Calculated properties

HSE06 hybrid DFT predicts that MgZnSi₂O₆ (space group C2/c, no. 15) has an E_f of -2.65 eV/atom.

DFT (PBEsol) predicts that Sc₂Si₃ (space group Fdd2, no. 43) has an E_f of -0.71 eV/atom.

PET-OMat-S (machine-learned potential) predicts that AgIn₂SbTe₂ (space group Cmc2₁, no. 36) has an E_f of -0.19 eV/atom.

PBEsol+D3(BJ) gives HBiSe₂O₆ (space group Cmc2₁, no. 36) (remark: doubtful: it includes the strain energy of another functional's geometry) an E_f of -0.82 eV/atom.